Simulation summary

With r²SCAN-D4//ωB97X-D3(BJ), we obtain for the gas-phase dissociative ionization e⁻ + GaMe2(NEtMe) → GaMe2⁺ + NEtMe + 2 e⁻ (remark: not checked against measurements) a thermochemical threshold energy at 0 K of 9.15 eV.